Computed values

| Formula | Symmetry | System | Method | Result |
|---|---|---|---|---|
| Nb6RhGa | Pm-3 | - | PET-OMat-S (machine-learned potential) | minimum optical phonon frequency ω_min at the Γ point (imaginary modes negative) 112.7 1/cm |
| Hf5Cd | P4/mmm | +2% uniaxial strain along [100] | DFT-r2SCAN | minimum optical phonon frequency ω_min at the Γ point (imaginary modes negative) 55.57 1/cm |
| RbCdSbBr3Cl3 | P1 | ε = +1.6% along [100], all other strain components zero | DFT-r2SCAN | minimum optical phonon frequency ω_min at the Γ point (imaginary modes negative) 24.58 1/cm; ⟨ε∞⟩ 3.209; zero-frequency electronic refractive index (directional average) 1.791 |
| ordered ZrS1.5Se0.5 | P-3m1 | - | r²SCAN+D3(BJ) | minimum optical phonon frequency ω_min at the Γ point (imaginary modes negative) 67.35 1/cm |
| InTaF6 | R-3m | - | DFT-PBEsol | minimum optical phonon frequency ω_min at the Γ point (imaginary modes negative) -28.25 1/cm; ⟨ε∞⟩ 2.688; zero-frequency electronic refractive index (directional average) 1.639; Δn (ne − no) 0.028 |
| MgZnS2 | Pna21 | +1% biaxial strain in the (001) plane, other dimensions held | DFT-PBEsol | minimum optical phonon frequency ω_min at the Γ point (imaginary modes negative) 72.84 1/cm; ⟨ε∞⟩ 4.981; zero-frequency electronic refractive index (directional average) 2.232 |
| HfZr2GeO8 | Cmm2 | on the lattice of HfTi2GeO8 | DFT-PBEsol | minimum optical phonon frequency ω_min at the Γ point (imaginary modes negative) -122.2 1/cm; ⟨ε∞⟩ 4.890; zero-frequency electronic refractive index (directional average) 2.211 |
| LaRhGa5 | P4/mmm | - | PET-OMAD-S (machine-learned potential) | minimum optical phonon frequency ω_min at the Γ point (imaginary modes negative) 69.31 1/cm |
| CdMg3S3Se | R3m | - | DFT-r2SCAN | minimum optical phonon frequency ω_min at the Γ point (imaginary modes negative) 40.01 1/cm; ⟨ε∞⟩ 4.261; zero-frequency electronic refractive index (directional average) 2.064; Δn (ne − no) -0.011 |
| Ga2AlBP4 | P3m1 | biaxial ε∥ = -1.5%, (10-10) plane | DFT-r2SCAN | minimum optical phonon frequency ω_min at the Γ point (imaginary modes negative) 70.52 1/cm |
| Pd2In3 | P-3m1 | under biaxial strain of -2.4% in the (0001) plane, other dimensions fixed | DFT-r2SCAN | minimum optical phonon frequency ω_min at the Γ point (imaginary modes negative) 99.20 1/cm |
| HfTaNiSi3 | Amm2 | - | DFT-HSE06 | minimum optical phonon frequency ω_min at the Γ point (imaginary modes negative) 119.3 1/cm |